Simulation summary

Cu2SnTe3 (No. 44), +1% (010) biaxial strain; DFT (LDA); density of states within about 0.2 eV of the Fermi level: 0.150 states/eV per atom; energy relative to the unstrained cell: 1.726 meV/atom; mean in-plane stress, positive in tension: 0.970 GPa
lanthanum oxybromide (No. 129); DFT-r2SCAN (remark: without LO-TO splitting); highest zone-center phonon frequency: 455 cm⁻¹
AgCdZr2 (No. 123); rev-vdW-DF2; formation energy: -0.1 eV per atom
Mg2Sc2Rh3 (R-3m); PET-MAD-S 1.6 (machine-learned potential); bulk modulus: 98 GPa
SiTiZr (No. 129); DFT (LDA); density of states within about 0.4 eV of the Fermi level: 0.858 states/eV per atom
CMoNTa (No. 160); LDA (VWN); density of states within about 0.2 eV of the Fermi level: 0.364 states/eV per atom; mean Fermi velocity: 5.540 10⁵ m/s
ordered Sn0.375Si0.625 (No. 160); MACE-MPA-0 (machine-learned potential); shear modulus (Hill average): 28.41 GPa; Young's modulus (Hill average): 75.39 GPa; elastic constant C11: 112.0 GPa; elastic constant C12: 53.89 GPa; elastic constant C13: 49.31 GPa; elastic constant C33: 124.8 GPa
AsO5Ta (No. 129); DFT-PBEsol; shear modulus (Hill average): 65.18 GPa; Young's modulus (Hill average): 168.9 GPa; elastic constant C11: 291.1 GPa; elastic constant C12: 59.43 GPa; elastic constant C13: 85.78 GPa; elastic constant C33: 205.0 GPa